Calculated properties

Al₂CuAsSe₂ (I-4m2) was studied in AFQMC on cohesion (with the RPA's size correction), where its cohesive energy by AFQMC equals 3.901 eV per atom and its share of the cohesive energy that comes from correlation equals 41 %.